## Lu2Mn3Ni14 (R-3m)
r2SCAN meta-GGA results
D_calc: 9.28 g/cm3
energy relative to the most stable decomposition products: 86 meV per atom
cohesive energy (E_coh): 4.60 eV/atom
N(EF): 0.80 per eV per atom

## cesium gold sulfide CsAu₃S₂ (P6₃/mmc, no. 194)
r2SCAN meta-GGA results
D_calc: 6.24 g/cm3
energy relative to the most stable decomposition products: 50 meV per atom
cohesive energy (E_coh): 3.33 eV/atom